Computed values

At the r²SCAN ΔSCF on r²SCAN+rVV10 geometries level, a surface Ti atom (bonded to 3 O, and to O and 2 Cl of the adsorbate; 1.1 Å above the adsorbate-free surface's top heavy atom) beside intact adsorbed MoOCl4 on TiN(111) with a mixed O/OH termination (O:OH = 2:1) filling all sites of the next N layer (1.08 nm⁻² coverage) (remark: its lab check passed, but had no case like this; an idealized termination; a bond of the surface opens) shows an initial-state component of the Ti 2p3/2 binding energy shift with respect to the substrate line of 0.29 eV.

According to PBEsol + SOC + Landauer transport, C at the Σ5 (310)[001] symmetric tilt grain boundary in fcc Ir (interstitial, 4.28 solute atoms per nm²) (remark: the same calculation in r2SCAN missed its lab check on pure metals' clean boundaries; the functionals differ widely on the added resistance; may not be converged) has a segregation-induced change in GB specific resistance of 0.022 fΩ m², a resistance–area product (RA) of 0.848 fΩ m², a mean reflection coefficient for electrons of 62.3 % and an area-normalised Landauer conductance, G/A of 0.7346 ×10¹⁵ S/m².

At the RPBE//rev-vdW-DF2 level, surface-bound SiHN(CH3)2 on (210)-oriented HfSi (silicon termination, axial lengths b < c < a) (remark: the same calculation in rev-vdW-DF2 missed its lab check) shows a reaction energy of formation from gaseous CH4, NH3, SiH4 and H2 of 1.60 eV.

According to r²SCAN+rVV10, one H2 molecule in Si28B24N54C8H10 model of amorphous SiBCN with 8 at.% hydrogen (static geometry at the minimum-energy site of one simulation cell, centre 2.31 Å from the closest atom of the guest-free glass, closest contact H···H = 2.31 Å) (remark: the glass is a bond-switching model; for the intact gas, which may also react with the glass) has a sum of the net Bader charges of the molecule's atoms of 0.00 e, a molecular bond length of 0.749 Å, a largest single-atom displacement of the glass network of 0.03 Å and a distortion energy of the glass matrix of 0.00 eV.

At the ωB97M-V//ωB97X-D3(BJ) level, the formation of Mo(NH2)2Cl4 from MoCl4 and N2H4 by gas-phase oxidative addition (remark: this method missed its lab check on activation energies) shows a relative enthalpy of the triplet transition state for step 2 of 2 at 298 K (separated reactants = 0) of 63.8 kJ mol⁻¹.

At the optB88-vdW//rev-vdW-DF2 level, the reaction SiI2OC(CH3)(CHC(CH3)(O))* → acac* + SiI2* on Ru/Si-terminated CsCl-type RuSi(110) (acac: acetylacetonate) (remark: the same calculation in rev-vdW-DF2 missed its lab check) shows a forward barrier Ea,fwd, referenced to the adsorbed reactant of 0.94 eV.

According to transition-state theory on r²SCAN+rVV10 (no better than guessing on published processes), the initial uptake of bis(ethylcyclopentadienyl)ruthenium after the inhibitor 3-hexyne (100 Pa; a full layer wherever it stays) on bare ruthenium(0001) versus amorphous HfO2, OH coverage 6.7 nm⁻² (precursor gas at 10 Pa) (remark: this method missed its lab check on sticking probabilities; first steps on ideal surfaces, not a film's selectivity; one patch of a glass that a learned potential made; the limits are for a further step that takes 1 s or no time; this approach missed its lab check on selectivity; uptake on Ru(0001) is rough) has a lower limit of log10 of the uptake-rate ratio Ru(0001)/HfO2 at 150 °C of -16.7 and an upper bound on log10 of the uptake-rate ratio, Ru(0001) to HfO2, at 150 °C of -1.3.

At the HSE06 level, a vacancy of Si in HfSiO4 (space group I41/amd) (charge 0, spin 1, about C1 symmetry, nucleus: O with 1 Si at 1.63 Å and 2 Hf at 2.15 to 2.23 Å, 3.28 Å from the atom with the most spin) (remark: a lower, rearranged state exists; the state is in doubt) shows a Fermi contact hyperfine coupling a_iso of ¹⁷O of -1.59 MHz, an anisotropic ¹⁷O hyperfine coupling constant b (A∥ = a + 2b) of -1.33 MHz, a spin density integrated over the atom's Voronoi cell of 0.012 electrons and a PAW-sphere p spin population of the atom of 0.010 electrons.

According to ωB97M-V//ωB97X-D3(BJ), gaseous Mo(HCOO)(OH)Cl2 (remark: the singlet is spin-contaminated, so the true gap may be twice this) has an energy of the singlet state with respect to the triplet state of 36.1 kJ mol⁻¹.

According to HSE06 on r²SCAN geometries, a Zn atom (bonded to 5 O; 3.40 Å from the defect) at interstitial H (charge +1; as a hydroxyl; nearest metals Ga at 2.3 Å, Zn at 2.5 Å, In at 2.6 Å, In at 2.9 Å and Ga at 2.9 Å) in amorphous indium gallium zinc oxide with an atomic ratio of In:Ga:Zn = 1:3:6 (remark: such values missed their lab check; a learned potential made the glass) has a nuclear quadrupole coupling constant C_Q of ⁶⁷Zn of 19.4 MHz.

According to r²SCAN+rVV10, substitutional Co on the Mo site in freestanding 2H-MoTe2 monolayer (remark: a lower bound, as the guest's own compounds aren't counted; not checked against measurements) has an E_f(q = 0), Mo-rich, μ_Co = μ(hcp Co) of 2.11 eV and an E_f(q = 0), Te-rich, μ_Co = μ(hcp Co) of 1.44 eV.

According to r²SCAN+rVV10, the band of the Si-H stretch of SiH2 bonded to two Si (2 modes per cell) at the reacting site after the step Si2H6(g) → Si2H5* + H* (at the two atoms of one dimer (bare Si and bare Si)) on clean Si0.75Ge0.25(001)-2×1 (A_cell = 2.4 nm²) (remark: the product may have lower forms) has a bond length averaged over the stretching bonds of 1.488 Å and a Cartesian spring constant between the bonded atoms along the internuclear axis of 16.4 eV/Å².

According to r²SCAN+rVV10, tetragonal Hf0.25Zr0.75O2 in P42/nmc with non-compensating O vacancies at 4.69% of the O sites (σ = 0, single SQS configuration, Zr24Hf8O61) has a crystal density of 7.175 g/cm³ and an effective polar phonon frequency of 197 cm^-1.

According to r²SCAN, Si-site As at the coincidence heterointerface of CoSi2(111) (Si termination) with TaN(0001) (WC prototype, N termination) (interfacial solute density of one atom per 0.86 nm², 7:12 surface cells in coincidence at 10.9°, TaN side strained by -2.2% and -2.2%) (remark: not checked against measurements; an idealized interface, with no sites tried inside the TaN; a lower structure may exist; the clean interface may be only metastable; the conductor would break within itself first; the fracture surfaces are metastable) has a fracture-surface segregation energy of a substitutional solute relative to bulk CoSi2, solute on the CoSi2 side (negative if bound) of -1.47 eV.

At the rev-vdW-DF2 on r²SCAN+rVV10 geometries level, one Cd atom on a free-standing pristine MoSe2 monolayer with the trigonal prismatic 1H structure (remark: the same calculation in r2SCAN+rVV10 missed its lab check) shows a −ΔE_ads at the most stable site, relative to the free atom of 0.17 eV and a saddle-point energy for passing through, measured from the free-atom limit of 5.32 eV.

According to r²SCAN+rVV10, a shorted FeCAP made of (001)-oriented Pca21 Hf0.5Zr0.5O2 and (0001)-oriented, tungsten-terminated WN electrodes (8 cation planes thick, ordered alloy, NiAs-type WN strained to fit the film, abrupt single-domain model, polarization counted from cubic fluorite, planes counted from the interface that the polarization points away from) (remark: not checked against measurements; the electrode is strained by up to 7.2%) has an avg. cation Bader charge, cation plane no. 7 of 2.66 e and an avg. cation Bader charge, cation plane no. 8 of 2.32 e.

At the ωB97M(2)//PBE0-D3(BJ) level, the gas-phase reaction AlEt3 + NH3 → AlEt2(NH2) + C2H6 (remark: not checked against measurements; the barrier from the reactants' complex may be much higher) shows a HTS − ΣH(separated reactants) at 298 K, one step of 15.9 kJ mol⁻¹.

At the binary-encounter-Bethe (BEB) theory on Hartree-Fock orbitals with an ωB97M-V threshold level, gaseous IrCp(NH3) (name: ammine(cyclopentadienyl)iridium) (remark: not checked against measurements; Hartree-Fock's electronic state may differ from DFT's) shows a Maxwellian electron-impact ionization rate coefficient at Te = 2 eV of 3.1e-15 m³/s, a Maxwellian electron-impact ionization rate coefficient at Te = 3 eV of 1.3e-14 m³/s, a Maxwellian electron-impact ionization rate coefficient at Te = 5 eV of 5.2e-14 m³/s and a Maxwellian electron-impact ionization rate coefficient at Te = 10 eV of 2e-13 m³/s.

According to r²SCAN-D4//ωB97X-D3(BJ), gas-phase abstraction from AlH(CH3)2 by CH3 to form Al(CH3)2 and CH4 (remark: the same calculation in ωB97M-V missed its lab check on activation energies) has a ΔH‡(298 K) relative to separated reactants on the doublet surface of -6.7 kJ mol⁻¹.

At the r²SCAN + Boltzmann transport with a constant mean free path level, KAu5 (space group P6/mmm) (structure optimized with r2SCAN) (remark: not checked against measurements) shows a transverse orbital magnetoresistance Δρ/ρ at Bλ = 100 T nm (averaged over three axes) of 2.2 %, a transverse orbital magnetoresistance Δρ/ρ at Bλ = 1000 T nm (averaged over three axes) of 49 %, a longitudinal orbital magnetoresistance Δρ/ρ at Bℓ = 100 T nm, averaged over three axes of 1.1 % and a longitudinal orbital magnetoresistance Δρ/ρ at Bℓ = 1000 T nm, averaged over three axes of 20 %.

At the PBE0-D3(BJ) level, gaseous [Nb(NH2)5]2 shows a molecular dipole moment of 0.00 D, a HOMO level of -6.10 eV, a theoretical frontier orbital energy gap of 4.92 eV, a zero point energy of 686.4 kJ mol⁻¹, a standard-state entropy at 298 K of 594 J/(mol K) and a harmonic frequency of the strongest IR band of 656 cm^-1.

According to HSE06 on r²SCAN geometries, an O atom (neighbours Ga at 1.88 Å (which has 5 O), Zn at 1.96 Å (3 O), In at 2.07 Å (4 O); 2.64 Å from the defect) at an O vacancy (charge +1; the missing O was bonded to 1 In, 1 Ga and 1 Zn; nearest metals Ga at 1.7 Å, Zn at 2.1 Å, In at 2.2 Å, Zn at 2.8 Å and Zn at 3.0 Å) in a-InGaZnO4 (remark: not checked against measurements; a learned potential made the glass; this form is never the stable one in HSE06) has a ¹⁷O isotropic hfcc of -17.4 MHz, a ¹⁷O HFC tensor principal value of least magnitude of -6.8 MHz, a ¹⁷O hyperfine tensor eigenvalue of second-largest magnitude of -7.1 MHz and a ¹⁷O hyperfine principal value (largest in magnitude) of -38.4 MHz.

According to r²SCAN, substitutional Tl on the Pd site in amorphous Pd78Cu6Si16 (site-averaged) (remark: not checked against measurements; a learned potential made the glass; only 2 sites gave a value; sites were chosen for an easy hop of the host's atom) has a barrier to jump into a neighbouring Pd vacancy of 0.27 eV.

At the r²SCAN ΔSCF on r²SCAN+rVV10 geometries level, an O atom (in C4H10AlO4; bonded to 2 O) of the adsorbed product of the step O-AlMe(OiPr)* + O3 → O-Al(OiPr)(CH2-OOOH)* (earlier: AlMe2(OiPr) monomer binds at O-H and loses Me as CH4) on α-cristobalite SiO2(101) surface with 4.9 single silanol groups per nm² (0.61 nm⁻² coverage) (remark: its lab check passed, but had no case like this; the product may have lower forms; less sure, as electrons probably drifted into a level that the hole pulls down) shows an O 1s BE (vs. E_vac of the adsorbate-free surface, one-point calibration to experiment) of 541.12 eV, an O 1s core-level shift with respect to the substrate line of 3.15 eV and a screening component of the substrate-referenced oxygen 1s binding-energy shift of -0.38 eV.

According to r²SCAN+rVV10, one Ni atom on free-standing nanoporous graphene with a H-terminated one-ring pore (6 C atoms removed, 6 rim atoms each bonded to one H) (where the adatom comes to rest) (remark: this method missed its lab check) has an out-of-plane distance from the center plane of the sheet of 1.41 Å.

At the scalar-relativistic CCSD(T) level, the I + Tl system (two neutral atoms in free space) (lowest-energy spin-unrestricted solution found) (remark: unlike r2SCAN's) shows a number of unpaired electrons (nα − nβ) at r = 0.7 Å of 0.00 and a number of unpaired electrons (nα − nβ) at r = 0.9 Å of 2.

According to r²SCAN+rVV10//rev-vdW-DF2, CHC* → C2* + H* on Mo(110) (remark: the same calculation in rev-vdW-DF2 missed its lab check) has a forward barrier Ea,fwd, referenced to the adsorbed reactant of 1.02 eV.

At the HSE06 on r²SCAN geometries level, a Zn atom (neighbours O at 1.93, 1.99 and 2.02 Å; nearest metal In at 2.80 Å; 1.91 Å from the defect) at an O vacancy (charge +1; the missing O was bonded to 4 Zn; nearest metals Zn at 1.9 Å, Zn at 1.9 Å, Zn at 2.0 Å, Zn at 2.4 Å and Zn at 3.4 Å) in amorphous In-Zn oxide (In:Zn = 1:2) (remark: a learned potential made the glass; it may ionize in a larger cell; this form is never the stable one in HSE06) shows a s contribution to the local spin moment in the PAW sphere of 0.026 electrons, an atomic p spin population (PAW sphere) of 0.024 electrons and an on-site d spin population (PAW sphere) of 0.005 electrons.

At the RPBE on rescaled r²SCAN geometries level, a free-standing 1.16 nm thick (100) film of TaP (space group I41md) (7 atomic layers) shows a maximum atomic magnetic moment of 0.20 Bohr magnetons, a lowest signed atom-resolved magnetic moment (positive along the largest moment) of -0.03 Bohr magnetons and a summed site magnetic moments Σm_i per 28-atom cell of 0.42 Bohr magnetons.

At the CCSD(T)//ωB97X-D3(BJ) level, the gas-phase dissociative ionization e⁻ + 1-C4H8 → C2H5 + C2H3⁺ + 2 e⁻ (parent molecule: 1-butene) shows a thermochemical reaction threshold ΔE(0 K) of 12.84 eV.

According to r²SCAN with HSE06 band edges, Zn replacing Sr in cubic SrTiO3 (remark: the carriers may be the host's own; a charge may not be stable) has a highest stable defect charge state of 2 e.

According to r²SCAN-D4//PBE0-D3(BJ), the gas-phase reaction AlHF2 → AlF2 + H (remark: not checked against measurements) has an enthalpy change for the reaction at 298 K of 342.0 kJ mol⁻¹.